Calculations on a gallium atom occupying a germanium lattice site in ordered GeSe₀.₂₅S₀.₇₅ [No. 2] (ordered-alloy cell, site 2i, S coordination number 3, mean interatomic distance to these S atoms 2.44 Å) with r²SCAN+rVV10 yield a Bader charge on Ga for defect charge state q = +1 of 1.10 e, a Bader charge on Ga for defect charge state q = 0 of 0.88 e and a Bader charge on Ga for defect charge state q = -1 of 0.63 e.